With one-shot HSE06 on r2SCAN+rVV10 orbitals and geometries, we obtain for a freestanding (010)-oriented monoclinic HfO₂ (P21/c) thin film with a thickness of 6 cation layers (with 1 H2O taken up on each face per 26 Å² cell) (remark: not checked against measurements; sensitive to the arrangement of H) a change in ionization potential relative to the bare film (from the bulk VBM, averaged over both surfaces) of -1.30 eV.
With one-shot HSE06 on r2SCAN+rVV10 orbitals and geometries, we obtain for a free-standing Hf₀.₅Zr₀.₅O₂ slab (parent phase: polar orthorhombic Pca21, orientation: (111), cation layers: 5) (polar axis c, Hf and Zr in alternate planes, with 2 × (F⁻ added on the positive face and O replaced by F on the negative face) per 45 Å² cell) (remark: not checked against measurements; it may have no barrier to the lower form; only metastable) a change in ionization potential relative to the bare film (from the bulk VBM, averaged over both surfaces) of -0.66 eV.
Calculations on a free-standing (201) slab of antipolar orthorhombic (Pbca) ZrO₂ with 8 cation layers (indexed on a 10.1 × 5.3 × 5.1 Å cell, with 3 H2O taken up on each face per 75 Å² cell) with one-shot HSE06 on r2SCAN+rVV10 orbitals and geometries (remark: not checked against measurements; sensitive to the arrangement of H) yield a change in ionization potential relative to the bare film (from the bulk VBM, averaged over both surfaces) of 0.38 eV.